DFT results

formula & case & theory & remark & ΔE_mix vs. isostructural 2D BiSbSeTe₂ and 2D BiSbSeS₂ [meV per atom] \\
\hline
Bi₃Sb₃Se₃Te₅S & freestanding sheet & r2SCAN & doubtful: it includes the strain energy of another functional's geometry & -3.308 \\